ωB97M-V//PBE0-D3(BJ) run on gas-phase reaction BH2(iBu) → BH2 + iBu (remark: not checked against measurements) finished: bond dissociation enthalpy at 298 K = 439.5 kJ/mol, Gibbs energy of reaction at 298 K and 1 bar = 390 kJ/mol, Gibbs energy of reaction at 500 K and 1 bar = 356 kJ/mol, Gibbs energy of reaction at 700 K and 1 bar = 322 kJ/mol
HSE06 run on ordered Hf0.5Zr0.5O2 (Pc, no. 7), P_i migration, an ordered alloy, path: the lowest for long-range travel along one line, charge -1 (remark: not checked against measurements) finished: migration barrier = 0.58 eV